Calculated properties

* BaCl$_2$O$_8$ in Fddd: r²SCAN+rVV10 conduction-band density of states effective mass 0.71 m0, hole DOS mass 11.26 m0, minimum energy separation to the next conduction band for states near the CBM 0.10 eV, effective electron mass m$_n$* in the direction of lowest mass 0.73 m0, effective electron mass m$_n$* in the direction of largest mass 0.85 m0, energy separation between the CBM and the opposite-spin conduction band edge 0.00 eV
* Zr7O11N2 in P1: a calculation of effective masses (r²SCAN on HSE06's structure, without spin-orbit coupling) conduction-band density of states effective mass 8.91 m0, hole DOS mass 7.34 m0, avg. m$_h$* 8.42 m0, minimum energy separation to the next conduction band for states near the CBM 0.01 eV, effective electron mass m$_n$* in the direction of lowest mass 6.37 m0, effective electron mass m$_n$* in the direction of largest mass 13.02 m0
* rubicline (AlO$_8$RbSi$_3$): r²SCAN conduction-band density of states effective mass 0.49 m0, hole DOS mass 9.50 m0, minimum energy separation to the next conduction band for states near the CBM 2.40 eV, effective electron mass m$_n$* in the direction of lowest mass 0.49 m0, effective electron mass m$_n$* in the direction of largest mass 0.50 m0, energy separation between the CBM and the opposite-spin conduction band edge 0.00 eV
* CdGeO$_3$ in C2/c: r²SCAN+rVV10 conduction-band density of states effective mass 0.28 m0, hole DOS mass 4.70 m0, minimum energy separation to the next conduction band for states near the CBM 3.25 eV, effective electron mass m$_n$* in the direction of lowest mass 0.26 m0, effective electron mass m$_n$* in the direction of largest mass 0.30 m0, energy separation between the CBM and the opposite-spin conduction band edge 0.00 eV
* InGeSe in R-3m: r²SCAN+rVV10, without spin-orbit coupling, at 300 K conduction-band density of states effective mass 0.06 m0, hole DOS mass 0.48 m0
* IrSb2 in P21/c: r²SCAN, without spin-orbit coupling, at 300 K conduction-band density of states effective mass 2.20 m0, hole DOS mass 0.96 m0
* Ge$_2$O$_6$Sn in C2/c: r²SCAN+rVV10 conduction-band density of states effective mass 0.34 m0, hole DOS mass 3.62 m0, minimum energy separation to the next conduction band for states near the CBM 3.10 eV, effective electron mass m$_n$* in the direction of lowest mass 0.32 m0, effective electron mass m$_n$* in the direction of largest mass 0.37 m0, energy separation between the CBM and the opposite-spin conduction band edge 0.00 eV
* P$_3$Tc in Pnma: r²SCAN conduction-band density of states effective mass 2.83 m0, hole DOS mass 1.40 m0, minimum energy separation to the next conduction band for states near the CBM 0.04 eV, effective electron mass m$_n$* in the direction of lowest mass 0.92 m0, effective electron mass m$_n$* in the direction of largest mass 1.23 m0, energy separation between the CBM and the opposite-spin conduction band edge 0.00 eV
* orthorhombic SrSnO3 in Pnma: r²SCAN conduction-band density of states effective mass 0.36 m0, hole DOS mass 3.76 m0, minimum energy separation to the next conduction band for states near the CBM 2.88 eV, effective electron mass m$_n$* in the direction of lowest mass 0.33 m0, effective electron mass m$_n$* in the direction of largest mass 0.40 m0, energy separation between the CBM and the opposite-spin conduction band edge 0.00 eV